Calculations on TaSTe in R3m with vdW-DF-cx yield a density of states within about 0.2 eV of the Fermi energy of 0.975 states/eV per atom and a mean carrier speed at the Fermi energy of 2.173 10⁵ m/s.
Calculations on AlVO3 in Pm-3m with r2SCAN+rVV10 yield a density of states within about 0.2 eV of the Fermi energy of 0.431 states/eV per atom, a spin polarisation in the vicinity of the Fermi level of 100 % and a largest atomic spin magnetic moment of 2.178 μ_B.
Calculations on CrB4 in Immm (+2% biaxial strain in the (010) plane) with optB86b-vdW yield a density of states within about 0.2 eV of the Fermi energy of 0.116 states/eV per atom.
Calculations on Sc3PbC in Pm-3m (-1.5% biaxial strain in the (001) plane) with PBE yield a density of states within about 0.2 eV of the Fermi energy of 0.512 states/eV per atom, an E(ε) − E(0) of 6.561 meV atom⁻¹ and a half-trace of the in-plane stress tensor (compression negative) of -3.778 GPa.
With PBE, we obtain for a sheet of CoSb2Te4 (+1.5% biaxial strain in its plane) a density of states within about 0.2 eV of the Fermi energy of 0.502 states/eV per atom, a spin polarisation in the vicinity of the Fermi level of 66.67 %, a largest atomic spin magnetic moment of 0.948 μ_B, an E(ε) − E(0) of 3.384 meV atom⁻¹ and an average in-plane stress (tensile positive) of 1.613 N/m.
Calculations on Ca2AgPb in Amm2 with revPBE+D3(BJ) yield a density of states within about 0.2 eV of the Fermi energy of 0.454 states/eV per atom and a mean carrier speed at the Fermi energy of 4.429 10⁵ m/s.
With r²SCAN, we obtain for HgIn in P-6m2 a density of states within about 0.2 eV of the Fermi energy of 0.394 states/eV per atom.
With PBEsol, we obtain for SrHfRu4Si4 in C2/m (-1.6% biaxial strain in the (010) plane) a density of states within about 0.2 eV of the Fermi energy of 0.479 states/eV per atom, an E(ε) − E(0) of 7.079 meV atom⁻¹ and a half-trace of the in-plane stress tensor (compression negative) of -4.388 GPa.